Calculated properties

Compound & Symmetry & Functional & Result \\
\hline
LaYGa2Si2 & P-3m1 & WC & DOS near E$_F$ (about ±0.2 eV) 0.230 states/eV per atom \\
Se$_3$Ti$_2$ & R-3c & LDA (VWN) & DOS near E$_F$ (about ±0.2 eV) 0.806 states/eV per atom \\
InRh$_2$Ta & Fm-3m & OFR2 & DOS near E$_F$ (about ±0.2 eV) 1.046 states/eV per atom; mean carrier speed at the Fermi energy 2.401 10⁵ m/s \\
AsPd$_5$Sc & P4/mmm & AM05 & DOS near E$_F$ (about ±0.2 eV) 0.223 states/eV per atom \\